{"formula": "Cu2ZnGeSTe3", "sg": "Aem2", "xc": "PET-MAD-S 1.6 (machine-learned potential)", "bulk modulus K [GPa]": 56}
{"formula": "Ag3TlGa2Se6", "sg": "I-4", "xc": "r²SCAN", "bulk modulus K [GPa]": 53}
{"formula": "PbMgLa2O5", "sg": "Immm", "xc": "MACE-MPA-0 (machine-learned potential)", "bulk modulus K [GPa]": 103}
{"formula": "Cs2AgCoCl6", "sg": "P-3m1", "xc": "r²SCAN", "bulk modulus K [GPa]": 11}
{"formula": "InAl2As2Sb", "sg": "Cm", "case": "fixed InAl2P2Sb cell", "xc": "PET-OMAD-S (machine-learned potential)", "bulk modulus K [GPa]": 79}
{"formula": "NaLiCoS2", "sg": "Cm", "xc": "PBEsol", "bulk modulus K [GPa]": 45}
{"formula": "Ge3SeTe2", "sg": "P3m1", "xc": "PET-OMAD-S (machine-learned potential)", "bulk modulus K [GPa]": 41}
{"formula": "Ta2Nb3", "sg": "I4/mmm", "xc": "PBEsol", "bulk modulus K [GPa]": 192}